1. Cs₆OTe₂ (P-3m1): MACE-MPA-0 (machine-learned potential) arithmetic mean of the Voigt and Reuss shear moduli 5.11 GPa, Hill-averaged Young's modulus 13.35 GPa, C11 23.79 GPa, C12 9.12 GPa, C13 6.61 GPa, C33 15.00 GPa